Simulation summary

We ran LDA on r2SCAN+rVV10 geometries on a vacancy of O at the 180° domain wall on (110) in polar orthorhombic (Pca21) Hf0.5Zr0.5O2 (with the tetragonal pattern reversed and the polar layers in register, cations ordered in planes that alternate along c, charge +2, defect at (0.25, 0.75, 0.25) of the non-polar parent's cell, 3-fold O site, one defect per 74 Å² of wall) (remark: not checked against measurements; uncorrected for its images' field, which can attract the wall) and found that its domain-wall binding energy of the defect (positive = bound) is 0.746 eV and its absolute energy difference between the two domains is 0.000 eV.